We ran r2SCAN meta-GGA on GdCuO<sub>2</sub> (space group R-3m, #166) and found that its elastic stiffness constant C<sub>11</sub> is 182 GPa, its elastic stiffness constant C<sub>12</sub> is 68.8 GPa, its elastic stiffness constant C<sub>13</sub> is 91.8 GPa, its elastic stiffness constant C<sub>33</sub> is 265 GPa, its elastic stiffness constant C<sub>44</sub> is 12.6 GPa and its elastic stiffness constant C<sub>14</sub> is -2.2 GPa.
When Cs<sub>2</sub>BaNb<sub>2</sub>O<sub>7</sub> (space group C2/m, #12) is calculated with r2SCAN meta-GGA, the 5p orbital population per Cs atom (occupied states) is 5.9, the barycentre of the filled part of the Cs 5p band referenced to the valence band edge E<sub>v</sub> is -7.09 eV, the 5p orbital population per Ba atom (occupied states) is 5.9, the barycentre of the filled part of the Ba 5p band referenced to the valence band edge E<sub>v</sub> is -10.15 eV, the 4d orbital population per Nb atom (occupied states) is 2.6 and the barycentre of the filled part of the Nb 4d band referenced to the valence band edge E<sub>v</sub> is -3.31 eV.
We ran r2SCAN meta-GGA on Sc<sub>8</sub>Ni<sub>2</sub>Pt (space group C2/m, #12) and found that its worst-axis resistivity scaling figure of merit ρ<sub>0</sub> × λ is 61.7 ×10⁻¹⁶ Ω m² and its current spin polarisation P is 23 %.
When NaLiVBr6 (space group C2) is calculated with r2SCAN+U+rVV10, the net magnetic moment μ is 0.1 Bohr magnetons per atom.
We ran r2SCAN meta-GGA on La2NiIr4Si3 (space group P-4m2) and found that its 5d orbital population per La atom (occupied states) is 2.2, its occupied La 5d band centre relative to E<sub>F</sub> is -3.11 eV, its 4f orbital population per La atom (occupied states) is 0.2, its occupied La 4f band centre relative to E<sub>F</sub> is -2.28 eV, its 3d orbital population per Ni atom (occupied states) is 8.8 and its occupied Ni 3d band centre relative to E<sub>F</sub> is -1.95 eV.
We ran r2SCAN shifted to the HSE06 gap on Ca2MgNpN4 (space group I4/mmm) and found that its refractive index in the long-wavelength limit is 2.51, its electronic dielectric constant is 6.30, its RI at 589 nm is 2.65, its birefringence Δn at long wavelengths is 0.058, its optical birefringence at 589 nm is 0.010 and its constringence is 13.
When Ba<sub>3</sub>Sr<sub>12</sub>Mg (space group P4/mmm, #123) is calculated with r2SCAN meta-GGA, the net magnetic moment μ is 0.0 Bohr magnetons per atom.
When C12H14N2 (space group P21) is calculated with r2SCAN+rVV10, the elastic stiffness constant C<sub>44</sub> is 10.2 GPa, the elastic stiffness constant C<sub>55</sub> is 3.8 GPa, the elastic stiffness constant C<sub>66</sub> is 7.8 GPa, the elastic stiffness constant C<sub>15</sub> is 1.7 GPa, the elastic stiffness constant C<sub>25</sub> is -0.9 GPa and the elastic stiffness constant C<sub>35</sub> is -2.2 GPa.
When Sn-119 Mossbauer data on La<sub>3</sub>Sn<sub>4</sub>Bi (space group I4/mcm, #140) is calculated with r2SCAN meta-GGA, the Sn isomer shift δ (vs. CaSnO<sub>3</sub> or SnO<sub>2</sub>) is 2.20 mm/s, the Sn Mössbauer ΔE<sub>Q</sub> is -0.52 mm/s, the electric field gradient (EFG) V<sub>zz</sub> at tin nuclei is 5.87 ×10²¹ V/m² and the asymmetry parameter of the electric field gradient at Sn is 0.62.
When ScTiNi<sub>2</sub>Sn<sub>2</sub> (space group R3m, #160) is calculated with r2SCAN meta-GGA, the unscreened Drude plasma frequency ħω_p is 2.57 eV, the unscreened plasma energy (minimum over polarisation directions) is 2.14 eV, the first (lowest) plasmon energy is 14.94 eV, the solar absorptivity of the opaque material is 53 %, the daylight transmission at 10 nm thickness is 21 % and the spectral extent of optical hyperbolicity is 0.00 eV.
We ran r2SCAN+U shifted to the HSE06 gap on LiCeP4O12 (space group C2/c) and found that its refractive index along the b axis at 589 nm is 1.56, its refractive index (589 nm, nearly ⊥ bc plane) is 1.56 and its n(589 nm) at 6° from c is 1.59.
When Na<sub>2</sub>Nb<sub>3</sub>F<sub>9</sub> (space group C2/m, #12) is calculated with r2SCAN meta-GGA, the atomic volume is 15 Å³/atom.